{"compound": "TlSb15Br48", "space_group": "Cm", "system": "(110) surface", "method": "r2SCAN+rVV10", "specific surface energy [J/m2]": 0.2}